With HSEsol, we obtain for Sn_Al in Pt2CuAl [I4/mmm, tetragonal] (on 1 of 8 sublattice sites) a density of states N(E) averaged over approximately E_F ± 0.4 eV of 0.185 states/eV per atom.
With rev-vdW-DF2, we obtain for H_i^0 in LaScGa2 [Fm-3m, cubic] (simulation box of 32 atoms) a density of states N(E) averaged over approximately E_F ± 0.4 eV of 0.560 states/eV per atom.